DFT results

the L10 TiAl(101) / 7 atomic planes of N-terminated rock-salt TiN(111) / L10 TiAl(101) junction, listed from the bottom up, matched at 2:4:2 surface cells, strained by up to 4%, close-packed rows parallel, the two leads aligned by r2SCAN + Landauer transport (remark: this method missed its lab check on sharp joins of pure metals; an idealized interface; may not be converged; its magnetic state is unsure) => ⟨R⟩ for electrons incident from the bottom TiAl 67.9 %, mean reflection probability, electrons incident from upper TiAl 79.2 %